DFT results

Calculations on Cr7Ni6LaO18 (#148) with HSE06 yield a formation enthalpy of -2.07 eV per atom.